reidite (ZrSiO4) [I41/a], (001) surface, 13.3 Å film by PBE => surface energy 0.8 J/m²
TiS2 [P-3m1], sheet, 1 layer by r2SCAN+rVV10 => calculated smallest direct gap 0.627 eV
Ga4SSe3 [P3m1, no. 156] by PBE+D3(BJ) => lattice constant a 3.737 Å, lattice constant c 15.93 Å
magnesium germanium nitride (MgGeN2) [P3m1, no. 156] by PBEsol => volume 12 Å³ per atom
tetradymite-type Sb2SeTe2, 2D slab, 2 layers by LDA => ionization potential 5.0 eV
HfZr2SnO8 (hafnium zirconium tin oxide) [P-42m, no. 111] by LDA (remark: doubtful: it includes the strain energy of another functional's geometry) => energy of mixing from HfZr3O8 and HfSn3O8 in the P-42m structure -21.22 meV/atom
(010) AlAs2In2P surface [Cm, no. 8], 6.2 Å film by HSE06@PBE => electron affinity 4.5 eV
GdFe2Ge2 (gadolinium iron germanide) [I4/mmm, no. 139], (100) face, 6.0 Å film by MACE-MPA-0 (machine-learned potential) => surface energy 1.5 J/m²
MoSeTe [P-3m1], sheet, 3 layers by PBE+SOC => calculated band gap 0.5 eV
WMoS2Se2 [P3m1], neutral Mo vacancy, 24-atom cell by PBE => calculated gap between filled and empty levels 0.000 eV
Co-Ag compound Co3Ag [I4/mmm, no. 139], (100) face, 5.5 Å film by PW91 => calculated band gap 0.0 eV
Ta-Nb-Ru compound TaNb3Ru4, slab model of the (010) surface, about 12 Å thick (on the ordered crystal's own axes), with W for the outermost Nb by rev-vdW-DF2 => density of states within about 0.2 eV of the Fermi level 0.866 states/eV per atom
theta-alumina, germanium replacing aluminum (4-fold site), 8.33% Ge by PBE => lattice constant a 12.00 Å, lattice constant b 2.947 Å, lattice constant c 5.786 Å, mean distance from the doped site to its 4 nearest neighbours 1.913 Å, change in volume per atom 2.392 %
niobium arsenide (NbAs) [I41md, no. 109], tungsten replacing niobium, 1 in 18 by WC (remark: doubtful: it includes the strain energy of another functional's geometry) => substitution energy 1.5 eV
LiBaGaP2 (lithium barium gallium phosphide) [I-4m2, no. 119], (100) face, 6.0 Å film by PBE+D3 (remark: doubtful: it includes the strain energy of another functional's geometry) => surface energy 1.2 J/m²
Ga3H2P3 [R3m, no. 160] by HSE06 => calculated band gap 2.3 eV